| compound | space group | case | expt. | method | remark | computed band gap E<sub>g</sub> [eV] |
|---|---|---|---|---|---|---|
| Bi2O2Se | I4/mmm | -1% uniaxial strain along [100] | - | DD-RSH-CAM | - | 1.07 |
| NaAlAsH | P63mc | -2% uniaxial strain along [11-20] | - | GW (G0W0 from r²SCAN) | - | 3.04 |
| tetragonal IrNi | P4/mmm | - | - | HSE | - | 0.00 |
| BaSiTe3 | C2/m | - | - | HSE | - | 1.70 |
| orthorhombic ordered Ge<sub>0.1</sub>Si<sub>0.9</sub> | Imm2 | - | - | GGA-PBEsol | - | 0.40 |
| sodium ruthenium fluoride NaRuF6 | R-3, #148 | - | - | HSE | doubtful: it relaxed to a cell whose proportions differ from the given one's by over 8% | 3.77 |
| GeSiC2 | P-6m2 | +1% uniaxial strain along [1-100] | - | revPBE0 | - | 2.91 |
| orthorhombic In<sub>2</sub>O<sub>3</sub> (indium(III) oxide) | Pnma | - | In2O3 (cubic bixbyite, Ia-3): band gap = 2.9 eV (indirect) | evGW0@r²SCAN | - | 1.20 |
| trigonal HfTi<sub>2</sub>SiC<sub>4</sub> | P3m1 | - | - | GGA-PBEsol | - | 0.57 |
| monoclinic TlCl<sub>2</sub>Br | Cm | - | - | HSE06+D3 | - | 2.99 |
| rhombohedral VTiCN | R3m | at 5 GPa | - | HISS | - | 0.00 |
| hexagonal CoAl (cobalt aluminide) | P6/mmm | - | CoAl (Pm-3m): band gap = 0 eV (metallic, no gap) | HSE | - | 0.00 |
| tetragonal Hf<sub>2</sub>Zr<sub>3</sub>Cu | P4/mmm | - | - | HSE12s+SOC | - | 0.00 |
| Pb4Cd2Se5S | C2/m | - | - | HISS | - | 1.04 |
| cubic TiOsIrAl | F-43m | - | - | vdW-DF | - | 0.22 |
| monoclinic scandia | - | - | Sc2O3 (bixbyite, Ia-3): band gap = 6.3 eV | HISS | - | 6.08 |
| tetragonal Fe<sub>2</sub>PtPd | P4/mmm | +0.8% biaxial strain in the (001) plane | - | TPSS | - | 0.00 |
| trigonal CuZrSe<sub>2</sub> | P-3m1 | - | - | HISS | - | 0.00 |
| tetragonal Bi4KRb3Sr4 | I4mm | (001) in-plane biaxial strain of +3.6%, no out-of-plane cell relaxation | - | GGA-PBEsol | - | 0.49 |
| tetragonal WO<sub>3</sub> (tungsten(VI) oxide) | P4/nmm | -1.2% biaxial strain in the (100) plane | WO3 (P21/c): band gap = 2.7 eV (n-type) | rev-vdW-DF2 | - | 0.50 |
| tetragonal BaMn<sub>2</sub>Sn<sub>2</sub> | I4/mmm | +1.5% shear strain between [100] and [001] | - | HISS | - | 0.00 |
| monoclinic ZrTa<sub>3</sub>Si<sub>3</sub>GeTe<sub>4</sub> | Cm | - | - | HSE12s | - | 0.00 |
| orthorhombic AgTlSe | Pnma | - | - | HSE | - | 1.18 |
| monoclinic La<sub>4</sub>SeS<sub>3</sub>At<sub>4</sub> | Cm | - | - | DD-RSH-CAM | - | 3.53 |